DFT results

La3ScO6 (Ia-3) (temperature: 300) was studied in r2SCAN, where its r2SCAN Boltzmann-transport lattice thermal conductivity κ_l along the best-conducting direction at 300 K equals 2.63 W/m·K, its isotope-pure κ_ph at T = 300 K, averaged over directions (BTE, r2SCAN) equals 2.63 W/m·K, its four-phonon scattering fraction for heat-carrying modes at 300 K from the Boltzmann transport equation with r2SCAN equals 3.7 %, its phonon mean-free-path at a normalised accumulated thermal conductivity of 0.5 at 300 K (Peierls–Boltzmann equation, r²SCAN) equals 29.5 nm, its lattice thermal conductivity along the a axis at 300 K from the Boltzmann transport equation with r2SCAN equals 2.63 W/m·K and its BTE-calculated b-direction phonon thermal conductivity κ_ph at 300 K in r2SCAN equals 2.63 W/m·K.

Within r2SCAN, tetragonal ordered Mg0.75Cd0.125Zn0.125O (P4/mmm) is found to have a r2SCAN Boltzmann-transport lattice thermal conductivity κ_l along the best-conducting direction at 300 K of 11.66 W/m·K.

KCa2LaF8 (I4/mmm) was studied in r2SCAN, where its r2SCAN Boltzmann-transport lattice thermal conductivity κ_l along the best-conducting direction at 300 K equals 3.04 W/m·K.

GaAl2P3 (Cc) was studied in r2SCAN, where its r2SCAN Boltzmann-transport lattice thermal conductivity κ_l along the best-conducting direction at 300 K equals 40.10 W/m·K and its r2SCAN gain in phonon thermal conductivity at 300 K with all elements monoisotopic equals 2.2 %.